{"compound": "bismuth indium sulfide (BiInS3)", "space_group": "#62", "method": "r2SCAN+rVV10", "mean atoms-in-molecules (AIM) basin volume for Bi [Å^3]": 23.6, "mean atoms-in-molecules (AIM) basin volume for In [Å^3]": 15.1, "mean atoms-in-molecules (AIM) basin volume for S [Å^3]": 26.9}
{"compound": "intermetallic TiNi2Ga5", "space_group": "#139", "method": "r2SCAN", "mean atoms-in-molecules (AIM) basin volume for Ti [Å^3]": 11.1, "mean atoms-in-molecules (AIM) basin volume for Ni [Å^3]": 12.2, "mean atoms-in-molecules (AIM) basin volume for Ga [Å^3]": 14.8}
{"compound": "intermetallic Pd5PtCu2", "space_group": "#55", "method": "r2SCAN", "mean atoms-in-molecules (AIM) basin volume for Pd [Å^3]": 14.9, "mean atoms-in-molecules (AIM) basin volume for Pt [Å^3]": 17.0, "mean atoms-in-molecules (AIM) basin volume for Cu [Å^3]": 10.9}
{"compound": "ZrFe5", "space_group": "P6/mmm", "method": "r2SCAN", "mean atoms-in-molecules (AIM) basin volume for Zr [Å^3]": 14.7, "mean atoms-in-molecules (AIM) basin volume for Fe [Å^3]": 13.7}
{"compound": "rhodium tin hydride (Rh3SnH)", "space_group": "#221", "method": "r2SCAN", "mean atoms-in-molecules (AIM) basin volume for Rh [Å^3]": 15.1, "mean atoms-in-molecules (AIM) basin volume for Sn [Å^3]": 14.5, "mean atoms-in-molecules (AIM) basin volume for H [Å^3]": 2.6}
{"compound": "Cu8Zn2Si", "space_group": "C2/m", "method": "r2SCAN", "mean atoms-in-molecules (AIM) basin volume for Cu [Å^3]": 11.7, "mean atoms-in-molecules (AIM) basin volume for Zn [Å^3]": 11.9, "mean atoms-in-molecules (AIM) basin volume for Si [Å^3]": 13.2}
{"compound": "iron tin germanide (Fe3SnGe2)", "space_group": "#191", "method": "r2SCAN", "mean atoms-in-molecules (AIM) basin volume for Fe [Å^3]": 11.9, "mean atoms-in-molecules (AIM) basin volume for Sn [Å^3]": 22.7, "mean atoms-in-molecules (AIM) basin volume for Ge [Å^3]": 17.8}
{"compound": "intermetallic LaMgAg2Au4", "space_group": "#166", "method": "r2SCAN", "mean atoms-in-molecules (AIM) basin volume for La [Å^3]": 21.1, "mean atoms-in-molecules (AIM) basin volume for Mg [Å^3]": 5.8, "mean atoms-in-molecules (AIM) basin volume for Ag [Å^3]": 18.3, "mean atoms-in-molecules (AIM) basin volume for Au [Å^3]": 24.9}
{"compound": "MnAs2S4", "space_group": "C2/m", "method": "r2SCAN+rVV10", "mean atoms-in-molecules (AIM) basin volume for Mn [Å^3]": 11.2, "mean atoms-in-molecules (AIM) basin volume for As [Å^3]": 17.8, "mean atoms-in-molecules (AIM) basin volume for S [Å^3]": 25.4}
{"compound": "TlTaOBr2Cl2", "space_group": "#5", "method": "r2SCAN+rVV10", "mean atoms-in-molecules (AIM) basin volume for Tl [Å^3]": 28.6, "mean atoms-in-molecules (AIM) basin volume for Ta [Å^3]": 10.7, "mean atoms-in-molecules (AIM) basin volume for O [Å^3]": 14.4, "mean atoms-in-molecules (AIM) basin volume for Br [Å^3]": 33.1, "mean atoms-in-molecules (AIM) basin volume for Cl [Å^3]": 28.5}
{"compound": "Mn2Ni2GeSi", "space_group": "#26", "method": "r2SCAN", "mean atoms-in-molecules (AIM) basin volume for Mn [Å^3]": 11.1, "mean atoms-in-molecules (AIM) basin volume for Ni [Å^3]": 12.4, "mean atoms-in-molecules (AIM) basin volume for Ge [Å^3]": 15.3, "mean atoms-in-molecules (AIM) basin volume for Si [Å^3]": 13.1}
{"compound": "intermetallic Sc4Rh3Au", "space_group": "#123", "method": "r2SCAN", "mean atoms-in-molecules (AIM) basin volume for Sc [Å^3]": 10.4, "mean atoms-in-molecules (AIM) basin volume for Rh [Å^3]": 23.6, "mean atoms-in-molecules (AIM) basin volume for Au [Å^3]": 26.0}
{"compound": "Hf3NiP2", "space_group": "Pnma", "method": "r2SCAN", "mean atoms-in-molecules (AIM) basin volume for Hf [Å^3]": 14.9, "mean atoms-in-molecules (AIM) basin volume for Ni [Å^3]": 12.8, "mean atoms-in-molecules (AIM) basin volume for P [Å^3]": 19.7}
{"compound": "intermetallic Y3AuSn3", "space_group": "#12", "method": "r2SCAN", "mean atoms-in-molecules (AIM) basin volume for Y [Å^3]": 17.7, "mean atoms-in-molecules (AIM) basin volume for Au [Å^3]": 28.2, "mean atoms-in-molecules (AIM) basin volume for Sn [Å^3]": 32.8}
{"compound": "strontium palladium zinc phosphide (Sr4Pd5ZnP6)", "space_group": "#71", "method": "r2SCAN", "mean atoms-in-molecules (AIM) basin volume for Sr [Å^3]": 17.3, "mean atoms-in-molecules (AIM) basin volume for Pd [Å^3]": 20.1, "mean atoms-in-molecules (AIM) basin volume for Zn [Å^3]": 14.3, "mean atoms-in-molecules (AIM) basin volume for P [Å^3]": 20.5}
{"compound": "ordered SnSe0.5S1.5", "space_group": "#166", "method": "r2SCAN+rVV10", "mean atoms-in-molecules (AIM) basin volume for Sn [Å^3]": 14.9, "mean atoms-in-molecules (AIM) basin volume for Se [Å^3]": 30.9, "mean atoms-in-molecules (AIM) basin volume for S [Å^3]": 28.2}
{"compound": "intermetallic Nb2Cr3Ga", "space_group": "#166", "method": "r2SCAN", "mean atoms-in-molecules (AIM) basin volume for Nb [Å^3]": 15.3, "mean atoms-in-molecules (AIM) basin volume for Cr [Å^3]": 12.9, "mean atoms-in-molecules (AIM) basin volume for Ga [Å^3]": 14.8}
{"compound": "ordered Mg0.5Cd0.5Te", "space_group": "#160", "method": "r2SCAN+rVV10", "mean atoms-in-molecules (AIM) basin volume for Mg [Å^3]": 7.6, "mean atoms-in-molecules (AIM) basin volume for Cd [Å^3]": 24.4, "mean atoms-in-molecules (AIM) basin volume for Te [Å^3]": 51.9}
{"compound": "Pd12Cu3In", "space_group": "P4/mmm", "method": "r2SCAN", "mean atoms-in-molecules (AIM) basin volume for Pd [Å^3]": 15.5, "mean atoms-in-molecules (AIM) basin volume for Cu [Å^3]": 11.2, "mean atoms-in-molecules (AIM) basin volume for In [Å^3]": 14.2}
{"compound": "C5H6N10O", "space_group": "#2", "method": "r2SCAN+rVV10", "mean atoms-in-molecules (AIM) basin volume for C [Å^3]": 5.8, "mean atoms-in-molecules (AIM) basin volume for H [Å^3]": 3.2, "mean atoms-in-molecules (AIM) basin volume for O [Å^3]": 12.1, "mean atoms-in-molecules (AIM) basin volume for N [Å^3]": 13.7}
{"compound": "intermetallic Nb2Ru3In2", "space_group": "#166", "method": "r2SCAN", "mean atoms-in-molecules (AIM) basin volume for Nb [Å^3]": 13.9, "mean atoms-in-molecules (AIM) basin volume for Ru [Å^3]": 18.9, "mean atoms-in-molecules (AIM) basin volume for In [Å^3]": 20.0}
{"compound": "CsTaB2O6", "space_group": "#31", "method": "r2SCAN", "mean atoms-in-molecules (AIM) basin volume for Cs [Å^3]": 34.3, "mean atoms-in-molecules (AIM) basin volume for Ta [Å^3]": 9.0, "mean atoms-in-molecules (AIM) basin volume for B [Å^3]": 1.8, "mean atoms-in-molecules (AIM) basin volume for O [Å^3]": 16.6}
{"compound": "Sr4GeTe5", "space_group": "#79", "method": "r2SCAN+rVV10", "mean atoms-in-molecules (AIM) basin volume for Sr [Å^3]": 20.5, "mean atoms-in-molecules (AIM) basin volume for Ge [Å^3]": 23.3, "mean atoms-in-molecules (AIM) basin volume for Te [Å^3]": 50.0}
{"compound": "V2RhPt5", "space_group": "Pbam", "method": "r2SCAN", "mean atoms-in-molecules (AIM) basin volume for V [Å^3]": 9.2, "mean atoms-in-molecules (AIM) basin volume for Rh [Å^3]": 14.5, "mean atoms-in-molecules (AIM) basin volume for Pt [Å^3]": 16.7}